First-principles data

crystal	symmetry	system	method	remark	result
exchange reaction ScHCl₂(g) + BH₃(g) → ScH₂Cl(g) + BH₂Cl(g)	-	-	PBE0-D3(BJ)//ωB97X-D3(BJ)	not checked against measurements	enthalpy change from reactants to products at 298 K 126.1 kJ/mol
Ru₂Al₃	I4/mmm	freestanding (110) thin film (t = 0.87 nm), 4 atomic layers, 300 K, current along [1-1-1]	RPBE on rescaled r²SCAN geometries	not checked against measurements	ballistic conductance per unit width for a Fermi level shift of -0.2 eV 5.26 G₀/nm; ballistic conductance per unit width for a Fermi level shift of -0.1 eV 4.86 G₀/nm; ballistic conductance per unit width for a Fermi level shift of +0.1 eV 4.77 G₀/nm; ballistic conductance per unit width for a Fermi level shift of +0.2 eV 4.26 G₀/nm